An O atom (bonded to 1 In, 1 Ga and 1 Zn; 3.01 Å from the defect) at interstitial H (charge -1; as H on metal; nearest metals In at 1.7 Å, Zn at 2.5 Å, Ga at 2.7 Å, Ga at 2.7 Å and Ga at 3.6 Å) in InGaZnO4 (amorphous, quench rate = 3 K/ps) was studied in r2SCAN (remark: not checked against measurements; a learned potential made the glass; usually not the lowest form at this charge; includes a lasting rearrangement of the glass; without the cell's charged background, about 0.2 eV higher per unit of positive charge; with the core hole its sign may differ), where its O 1s binding energy shift in the initial-state approximation, relative to the O mean in the pristine film equals -0.20 eV and its initial-state contribution to the O 1s binding energy shift, referenced to the same atom with no defect present equals 0.01 eV.